| crystal | space group | system | method | remark | result |
|---|---|---|---|---|---|
| HgCdSTe | R3m | -1.5% biaxial strain in the (10-10) plane | PET-OMAD-S (machine-learned potential) | - | energy relative to the unstrained cell 2.870 meV/atom; mean in-plane stress, positive in tension -1.011 GPa |
| zinc-blende BeS | F-43m, cubic | +1.5% strain applied along the [001] axis | LDA | - | energy relative to the unstrained cell 1.173 meV/atom; uniaxial stress, positive in tension 1.963 GPa |
| ordered Ge<sub>2.5</sub>Si<sub>0.5</sub>N<sub>4</sub> | F-43m, cubic | +4.5% [111] uniaxial strain, lateral dimensions fixed | PBEsol | - | energy relative to the unstrained cell 31.71 meV/atom; uniaxial stress, positive in tension 22.52 GPa |
| ordered Sn<sub>0.5</sub>Ge<sub>0.5</sub>O<sub>2</sub> | Pmn2<sub>1</sub>, orthorhombic | -1.6% biaxial strain parallel to (001) | PBE | - | energy relative to the unstrained cell 5.470 meV/atom; mean in-plane stress, positive in tension -4.696 GPa |
| Ga<sub>6</sub>P<sub>5</sub>As | P-4m2, tetragonal | +1% [100] uniaxial strain, lateral dimensions fixed | PET-MAD-S 1.6 (machine-learned potential) | - | energy relative to the unstrained cell 0.918 meV/atom; uniaxial stress, positive in tension 1.425 GPa |
| ordered Cd<sub>0.5</sub>Hg<sub>0.5</sub>S<sub>0.75</sub>Se<sub>0.25</sub> | P3m1, trigonal | -2% biaxial strain parallel to (10-10) | Stillinger-Weber (force field) | - | energy relative to the unstrained cell 7.375 meV/atom; mean in-plane stress, positive in tension -2.339 GPa |
| TaSb<sub>2</sub>VO<sub>10</sub> | Amm2, orthorhombic | +2.25% biaxial strain parallel to (010) | PBEsol | - | energy relative to the unstrained cell 10.17 meV/atom; mean in-plane stress, positive in tension 4.707 GPa |
| CaF<sub>2</sub> | Fm-3m, cubic | -1% biaxial strain parallel to (001) | SevenNet-0+D3(BJ) (machine-learned potential) | - | energy relative to the unstrained cell 1.281 meV/atom; mean in-plane stress, positive in tension -1.496 GPa |
| PbCaTi<sub>2</sub>O<sub>6</sub> | R3m, rhombohedral | -2% biaxial strain parallel to (0001) | PET-MAD-S 1.6 (machine-learned potential) | - | energy relative to the unstrained cell 10.18 meV/atom; mean in-plane stress, positive in tension -7.023 GPa |
| hexagonal close-packed La | - | +1% biaxial strain parallel to (0001) | LDA | doubtful | energy relative to the unstrained cell 0.769 meV/atom |
| TiWO<sub>5</sub> | Pmn2<sub>1</sub>, orthorhombic | +1.6% biaxial strain parallel to (001) | PET-OMat-S (machine-learned potential) | - | energy relative to the unstrained cell 6.171 meV/atom; mean in-plane stress, positive in tension 4.254 GPa |
| WS<sub>2</sub> | P6<sub>3</sub>/mmc, hexagonal | +1% biaxial strain parallel to (0001) | PBE+D3(BJ) | - | energy relative to the unstrained cell 3.226 meV/atom; mean in-plane stress, positive in tension 2.913 GPa |
| MnFeAlAs | P2<sub>1</sub>, monoclinic | +2% [100] uniaxial strain, lateral dimensions fixed | PET-OMat-S (machine-learned potential) | - | energy relative to the unstrained cell 3.245 meV/atom; uniaxial stress, positive in tension 3.835 GPa |
| 2H-CuAlO2 | P63/mmc | -3.6% biaxial strain in the (0001) plane | PBE | - | energy relative to the unstrained cell 30.11 meV/atom; mean in-plane stress, positive in tension -14.07 GPa |
| Sn<sub>2</sub>GeSe<sub>6</sub> | P-31m, trigonal | +2.4% biaxial strain parallel to (0001) | LDA | - | energy relative to the unstrained cell 8.139 meV/atom; mean in-plane stress, positive in tension 1.840 GPa |
| IrCo<sub>2</sub>Ni | Pmmm, orthorhombic | +2.4% shear deformation between [010] and [001] | MACE-MPA-0 (machine-learned potential) | not the ground state | energy relative to the unstrained cell 3.396 meV/atom; shear stress 3.767 GPa |
| FeCoB<sub>2</sub> | P2<sub>1</sub>/m, monoclinic | -1% biaxial strain parallel to (100) | PET-OMat-S (machine-learned potential) | - | energy relative to the unstrained cell 2.550 meV/atom; mean in-plane stress, positive in tension -5.222 GPa |
| PtHgO<sub>2</sub> | P2<sub>1</sub>/c, monoclinic | -1% strain applied along the [010] axis | SevenNet-0 (machine-learned potential) | doubtful: it relaxed to a cell whose proportions differ from the given one's by over 8% | energy relative to the unstrained cell 0.140 meV/atom; uniaxial stress, positive in tension -0.283 GPa |
| SiC<sub>4</sub> | R3m, rhombohedral | +1% biaxial strain parallel to (0001) | PBE | - | energy relative to the unstrained cell 3.192 meV/atom; mean in-plane stress, positive in tension 6.867 GPa |
| CoNi4Si10 | I4/m | +4.5% shear strain between [001] and [100] | GFN1-xTB (tight binding) | - | energy relative to the unstrained cell -6.003 meV/atom; shear stress -0.272 GPa |
| MnCoAs<sub>4</sub> | P2/m, monoclinic | -2% biaxial strain parallel to (001) | SevenNet-0 (machine-learned potential) | - | energy relative to the unstrained cell 6.260 meV/atom; mean in-plane stress, positive in tension -3.279 GPa |
| FePtAs | P-62m, hexagonal | -2.4% biaxial strain parallel to (0001) | PET-OMat-S (machine-learned potential) | - | energy relative to the unstrained cell 11.14 meV/atom; mean in-plane stress, positive in tension -4.839 GPa |
| Yb<sub>2</sub>SO | P4/mmm, tetragonal | +1% biaxial strain parallel to (001) | PBE | 4f levels left out | energy relative to the unstrained cell 2.202 meV/atom; mean in-plane stress, positive in tension 1.911 GPa |
| eta2-AlCu | - | +2.4% biaxial strain parallel to (100) | EAM (force field) | - | energy relative to the unstrained cell 9.850 meV/atom; mean in-plane stress, positive in tension 4.483 GPa |